First-principles data

formula	theory	remark	D(0 K) [eV]
the gas-phase dissociation GeF(OH)2⁺ → Ge(OH)2 + F⁺	ωB97M-V//ωB97X-D3(BJ)	not checked against measurements	12.05